[HSE06 hybrid DFT] orthorhombic Ga2STe2 (Imm2), (100)-plane biaxial strain: +1.5%: theoretical band gap = 2.4 eV
[HISS] monoclinic CdPb4Se3Te2 (Cm): theoretical band gap = 1.1 eV